Computed values

Compound, Space group, Case, measured, Method, Remark, Workfunction [eV]
RuPd4AlI2, I4/mmm, "sheet, 1 layer", -, LDA, -, 4.94
C40 NbSi2(0001) surface, "P6_422, no. 181", t_film = 6.6 Å, NbSi2 (P6222): work function 4.34 eV, PBEsol, -, 4.15
MgSiTe3, "R3m, no. 160", "freestanding sheet, 3L", -, r2SCAN, doubtful, 4.91
INi2P(0 1 0) surface, "Cm, no. 8", t_film = 5.6 Å, -, LDA, -, 5.03
Pb5S4Te, R-3m, "(11-20) surface, 6.5 Å film", -, PBE, -, 4.28
Li2N4NbTa(0 1 0) surface, "C2/m, no. 12", t_film = 4.6 Å, -, WC, -, 3.98
C3V2W(10-10) surface, "P-62c, no. 190", t_film = 8.5 Å, -, PBE, -, 4.07
IrSi2, -, "(111) slab, ~10 Å thick", -, PBEsol, -, 5.12